Computed values

| Compound | Space group | System | Method | Remark | Result |
|---|---|---|---|---|---|
| P_i in amorphous Ta₄N₅ | - | atom relaxed after insertion at the largest voids, unweighted mean over sites | r²SCAN | a learned potential made the glass | Bader charge of P (at the easiest hop's saddle) -0.47 e; Bader volume of P (at the easiest hop's saddle) 17.9 Å³; magnetic moment of P (at the easiest hop's saddle) 0.0 μB; distance from P to its nearest atom (at the easiest hop's saddle) 2.08 Å |
| dried amorphous SiO2, with strained, exposed Si and 1.4 free OH per nm² | - | P atom (bonded to 3 H, and to Si of the surface) of intact adsorbed PH3, coverage 0.69 per nm² | r2SCAN on r2SCAN+rVV10 geometries | one small patch, and a learned potential made the glass; the surface is metastable, as it has a lower form | Bader charge of P (ground state) 1.45 e; Bader charge of P (with the core hole, counting its charge) 0.17 e; adsorbate's gain of Bader electrons with the core hole (which overstates the charge transfer) 0.22 |
| InN | P63mc | P on N's site at the I1 stacking fault on (0001), charge 0 | r²SCAN | - | Bader charge of P (on the site nearest the fault plane) -1.09 e; distance from P to its nearest atom (on the site nearest the fault plane) 2.437 Å; Bader charge of P (far from the fault) -1.10 e; distance from P to its nearest atom (far from the fault) 2.435 Å; relaxation volume (far from the fault) 15.9 Å³ |
| cubic copper (Cu) | Fm-3m, no. 225 | interstitial P diffusion, highest TS for 3D diffusion, P coordination: 6 Cu, off-lattice host Cu | r²SCAN | - | Bader charge of P -0.31 e; Bader volume of P 12.9 Å³ |
| bare β-Si3N4(0001) | - | P atom (bonded to 3 H, and to Si of the surface) of intact adsorbed PH3, coverage 0.67 per nm² | r2SCAN on r2SCAN+rVV10 geometries | the surface is metastable, as it has a lower form; at best metastable, as a reacted form is lower | Bader charge of P (ground state) 1.41 e; Bader charge of P (with the core hole, counting its charge) 0.12 e; adsorbate's gain of Bader electrons with the core hole (which overstates the charge transfer) 0.34 |
| GaSb | F-43m | P on Sb's site at the coherent twin boundary on (111), a rotation twin, charge 0 | r²SCAN | - | Bader charge of P (on the site nearest the fault plane) -0.86 e; distance from P to its nearest atom (on the site nearest the fault plane) 2.438 Å; Bader charge of P (far from the fault) -0.86 e; distance from P to its nearest atom (far from the fault) 2.437 Å; relaxation volume (far from the fault) -19.7 Å³ |
| hexagonal aluminum nitride (AlN) | P6₃mc, no. 186 | P on N's site at the I2 stacking fault on (0001), charge state 0 | r²SCAN | - | Bader charge of P (on the site nearest the fault plane) -2.35 e; distance from P to its nearest atom (on the site nearest the fault plane) 2.184 Å; Bader charge of P (far from the fault) -2.37 e; distance from P to its nearest atom (far from the fault) 2.182 Å; relaxation volume (far from the fault) 15.4 Å³ |
| wurtzite gallium(III) nitride | - | P-P pair (P_N–P_N), charge +2, atom: P with 4 Ga at 2.26 to 2.53 Å and 1 P at 2.33 Å, part of the defect | r²SCAN | - | Bader charge of P (ground state) -0.78 e |
| ZB indium(III) phosphide | - | substitutional Si on the P site, charge -1, atom: P with 4 In at 2.54 to 2.58 Å, 4.2 Å from the defect | r²SCAN | - | Bader charge of P (ground state) -0.83 e; change in the Bader charge of P (from the perfect crystal) -0.01 e |
| Ag | Fm-3m | P on Ag's site at the intrinsic stacking fault on (111) | r2SCAN (VASP) | - | Bader charge of P (on the site nearest the fault plane) -0.5 e; shortest P-Ag distance (on the site nearest the fault plane) 2.895 Å; displacement of P off its site (on the site nearest the fault plane) 0.01 Å; Bader charge of P (far from the fault) -0.5 e; shortest P-Ag distance (far from the fault) 2.893 Å; displacement of P off its site (far from the fault) 0.00 Å |
| cubic silicon (Si) | Fd-3m, no. 227 | cleavage through a sheet of P on Si sites in the (111) plane, 1.95 P atoms/nm² (1 per 4 primitive in-plane cells), charge-neutral supercell, cleavage plane between atomic layers 2.36 Å apart, P in the crystal prior to cleavage | r²SCAN | - | Bader charge of P -1.45 e; shortest P-Si distance 2.33 Å; expansion normal to the sheet -0.08 Å |
| sinoite (disilicon dinitride oxide) | - | P-F pair (P_Si–F_O), charge -2, atom: P with 2 N at 1.78 to 1.81 Å and 1 Si at 2.25 Å, part of the defect | r²SCAN | - | Bader charge of P (ground state) 0.66 e |
| tetragonal molybdenum disilicide (MoSi₂) | I4/mmm, no. 139 | P on Si's site at the stacking fault on (110), displacement vector 1/4[1-11] | r²SCAN | - | Bader charge of P (on the site nearest the fault plane) -0.78 e; distance from P to its nearest atom (on the site nearest the fault plane) 2.525 Å; Bader charge of P (far from the fault) -0.76 e; distance from P to its nearest atom (far from the fault) 2.552 Å; relaxation volume (far from the fault) -0.6 Å³ |
| hydroxylated (0001) surface of α-Al₂O₃ with a bridging OH density of 15.3 nm⁻² | - | P atom (bonded to 5 F, and to O of the surface) of intact adsorbed PF5, 0.73 nm⁻² coverage | r2SCAN on r2SCAN+rVV10 geometries | at best metastable, as a reacted form is lower; a bond of the surface opens | Bader charge of P (ground state) 3.87 e; Bader charge of P (with the core hole, counting its charge) 3.58 e; adsorbate's gain of Bader electrons with the core hole (which overstates the charge transfer) 0.40 |
| bare Mo(110) surface | - | P atom (bonded to 4 Mo of the surface) of reacted PH3 (split into P (on Mo) and 3 × H (on Mo)), 0.89 nm⁻² coverage | r2SCAN on r2SCAN+rVV10 geometries | other products may be lower | Bader charge of P (ground state) -0.74 e; Bader charge of P (with the core hole, counting its charge) -0.86 e; adsorbate's gain of Bader electrons with the core hole (which overstates the charge transfer) 1.12 |
| cubic tungsten (W) | Im-3m, no. 229 | P interstitial, lowest-energy site, P coordinated by 6 W | r²SCAN | - | Bader charge of P -1.12 e; Bader volume of P 12.7 Å³ |
| cubic scandium trialuminide (Al₃Sc) | Pm-3m, no. 221 | interstitial P diffusion, at the highest-energy saddle point for 3D diffusion, P coordinated by 3 Al and 2 Sc | r²SCAN | - | Bader charge of P -2.42 e; Bader volume of P 24.0 Å³ |
| bare C54-TiSi2(001) | - | P atom (bonded to 3 H, and to Ti of the surface) of intact adsorbed PH3, coverage 0.64 per nm² | r2SCAN on r2SCAN+rVV10 geometries | the thin slab distorts; the surface is metastable, as it has a lower form; at best metastable, as a reacted form is lower | Bader charge of P (ground state) 1.36 e; Bader charge of P (with the core hole, counting its charge) 0.16 e; adsorbate's gain of Bader electrons with the core hole (which overstates the charge transfer) 0.71 |
| cubic germanium (Ge) | Fd-3m, no. 227 | P on Ge's site at the extrinsic stacking fault on (111), q = 0, impurity together with the carrier it contributes, as at high dopant concentration | r2SCAN (VASP) | - | Bader charge of P (on the site nearest the fault plane) -0.6 e; shortest P-Ge distance (on the site nearest the fault plane) 2.420 Å; displacement of P off its site (on the site nearest the fault plane) 0.01 Å; Bader charge of P (far from the fault) -0.6 e; shortest P-Ge distance (far from the fault) 2.431 Å; displacement of P off its site (far from the fault) 0.00 Å |
| hexagonal ruthenium metal (Ru) | P6₃/mmc, no. 194 | P on Ru's site at the top of the slip by 1/3[-12-10] on (10-10) | r²SCAN | - | Bader charge of P (on the site nearest the fault plane) -0.34 e; distance from P to its nearest atom (on the site nearest the fault plane) 2.498 Å; Bader charge of P (far from the fault) -0.38 e; distance from P to its nearest atom (far from the fault) 2.629 Å; relaxation volume (far from the fault) -1.3 Å³ |
| 4H-silicon carbide | P6₃mc, no. 186 | substitutional P on the C site, 4H polytype, charge +1, on the C site with 4 Si at 1.89 Å, atom: P with 4 Si at 2.14 to 2.15 Å, part of the defect | r²SCAN | - | Bader charge of P (ground state) -2.03 e |
| P on Ti's site in amorphous TiN | - | mean over sites | r²SCAN | a learned potential made the glass | Bader charge of P 1.06 e; Bader volume of P 13.0 Å³; magnetic moment of P 0.0 μB; distance from P to its nearest atom 1.70 Å |
| 2H-tungsten diselenide | - | P-O pair (P_Se–O_Se), 2H polytype, at the measured lattice, charge -1, atom: P with 3 W at 2.44 Å and 1 O at 2.81 Å, part of the defect | r²SCAN | - | Bader charge of P (ground state) -0.57 e |